Simulation summary

Crystal	System	Method	Remark	C 1s core-electron binding energy (CEBE) from the adsorbate-free substrate's vacuum level on a scale anchored to one measured line [eV]
α-cristobalite SiO2(101) with 4.9 single silanols per nm²	C atom (in a molecule with no bond to the surface; bonded to 3 H and C; one of 2 alike) of intact adsorbed SiMe3(NEt2), coverage 0.61 per nm²	HSE06 ΔSCF on r2SCAN+rVV10 geometries	its lab check passed, but had no case like this	290.21